Zr(NMe2)4 adsorbed on α-cristobalite SiO2(101) with 2.4 OSiMe3 and 2.4 OH per nm², not dissociated, surface concentration 0.61E14 cm-2
functional: ωB97M-V//r2SCAN+rVV10
remark: not checked against measurements; one of several forms of this termination
adsorbate binding energy E_b (more negative = stronger binding): -0.97 eV

aniline adsorbed on aminated monoclinic HfO2(001), with 3.8 bridging NH2 and 3.8 bridging OH per nm², not dissociated, surface concentration 0.95E14 cm-2
functional: r2SCAN+rVV10
remark: not checked against measurements; the surface is metastable, as it has a lower form
adsorbate binding energy E_b (more negative = stronger binding): -1.02 eV